Computed values

We ran DFT-PBEsol on kieserite-type FeSO4·H2O and found that its total magnetic moment per atom is 0.00 μB per atom.
When YHg in Pm-3m is calculated with DFT-r2SCAN, the density is 9.45 g cm⁻³, the decomposition energy (negative if stable) is -50 meV per atom, the cohesive energy Ec is 2.88 eV/atom and the density of states at the Fermi energy is 0.67 per eV per atom.
We ran DFT-HSE06 on CsSrBr2Cl in Cmcm and found that its theoretical direct band gap is 5.98 eV.
We ran r²SCAN+U on Co3Mn7O16 (cobalt manganese oxide) in Pm and found that its density is 5.08 g cm⁻³ and its decomposition energy (negative if stable) is 20 meV per atom.
When MgVO3 in Cmcm is calculated with DFT-PBE, the total magnetic moment per atom is 0.00 μB per atom.
When Y2NiBC2 in P4/nmm is calculated with DFT-r2SCAN, the total magnetic moment per atom is 0.00 μB per atom.
When Er2Rh3Si (erbium rhodium silicide) in R-3m is calculated with DFT-r2SCAN, the density is 11.04 g cm⁻³ and the density of states at the Fermi energy is 0.498 per eV per atom.
We ran r²SCAN+U on Na7Mn2Cl8F3 in R-3m and found that its density is 2.49 g cm⁻³.
We ran r²SCAN+rVV10 on GaThI (gallium thorium iodide) in P-3m1 and found that its total magnetic moment per atom is 0.00 μB per atom.
When Ra2SrWO6 (radium strontium tungsten oxide) in I4/m is calculated with DFT-PBEsol, the enthalpy of formation is -2.77 eV/atom.
When K2Mn2Mo3O12 (potassium manganese molybdenum oxide) in R3m is calculated with a learned potential, on a structure that the potential relaxed and DFT didn't, the V_MLIP (MLIP-relaxed geometry, not DFT-relaxed) is 15.97 Å3/atom, the MLIP formation energy (MLIP-relaxed structure, no DFT relaxation) is -2.104 eV/atom and the ΔE_MLIP vs. competing phases (MLIP-relaxed, not DFT-relaxed) is 59 meV per atom.
We ran DFT-HSE06 on KScTe2 (potassium scandium telluride) in P6_3/mmc and found that its theoretical direct band gap is 2.27 eV.
We ran r²SCAN+U on K2MnSiO5 in P21 and found that its total magnetic moment per atom is 0.00 μB per atom.
We ran DFT-PBE on LiCo2Ga intermetallic in Fm-3m and found that its enthalpy of formation is -0.04 eV/atom.
We ran DFT-r2SCAN on LaZnGa in P63mc and found that its density is 6.55 g cm⁻³, its cohesive energy Ec is 3.37 eV/atom and its density of states at the Fermi energy is 0.087 per eV per atom.
We ran DFT-PBE on LiGdSiO4 in I-4 and found that its highest magnetic moment on any atom is 6.86 μ_B, its saturation magnetic polarisation Js is 0.00 T and its magnetic energy difference ΔE = E_other − EFM (lowest-energy other order) is -0.4 meV per magnetic atom.